First-principles data

When Fe12GaSi3 [R-3m] is calculated with DFT (r2SCAN), the largest atomic moment is 2.66 μB, the magnetisation is 1.75 T, the size of the spin polarisation at Fermi level is 45 % and the lead of parallel spins over the best other order is 60 meV per magnetic atom.

When the (10-1) surface of Zr3ON [C2/m] is calculated with DFT (r2SCAN), the surface energy is 1.46 J/m².

We ran r2SCAN+rVV10 on (NH4)2C4O6N8·2H2O [P-1] and found that its calculated least direct gap is 2.75 eV.

We ran DFT (r2SCAN) on NiOs2O6 [P321] and found that its density is 9.72 g/cm³, its energy above competing phases is 6 meV/atom, its cohesive energy is 5.37 eV/atom and its states at Fermi level is 0.09 per eV per atom.

We ran DFT (r2SCAN) on Sc2Pt [Pnma] and found that its energy of formation is -1.05 eV per atom.

When a (001)-oriented surface of orthorhombic perovskite YGaO3 is calculated with r2SCAN+rVV10, the surface energy is 1.79 J/m².

We ran DFT (r2SCAN) on strontium pernitride [I4/mmm] and found that its calculated band gap is 0.00 eV.

We ran DFT (r2SCAN) on Sc16PtCu32Ga15 [Im-3m] and found that its net moment is 0.00 μB per atom.